DFT results

With DD-r2SCANH with spin-orbit coupling, we obtain for Ga₃BAs₄ in I-42m, No. 121 a theoretical bandgap of 1.48 eV. Calculations on alpha-ScO(OH) in Pnma with DFT-HSE06 yield a theoretical bandgap of 6.55 eV. Calculations on chalcopyrite silver aluminium diselenide with DFT-HSE06 yield a theoretical minimum direct band gap of 2.35 eV. As measured, it has a band gap of 2.55 eV (chalcopyrite). Calculations on BaLa₂Co₂ThO₈(102) in P4/mmm, No. 123 with DFT-r2SCAN yield a VBM depth below vacuum of 3.75 eV.